With LDA, we obtain for CaGa4 in I4/mmm, No. 139 an electronic density of states near the Fermi level (within about 0.4 eV) of 0.259 states/eV per atom.
Calculations on a (100)-oriented surface of CdZnSSe in Pmn21, No. 31 (4.0 Å slab) with HSE06 yield an EA of 3.23 eV.